We ran ωB97X-D3(BJ) on gaseous TeBr3⁻ (singlet, anion of: tellurium tribromide) and found that its shortest distance from the central tellurium atom to a ligand bromine atom is 2.487 Å, its maximum centre-to-ligand Te–Br distance is 2.699 Å, its minimum bond angle θ(Br–Te–Br) is 91 degrees and its max. bond angle Br-Te-Br is 178 degrees.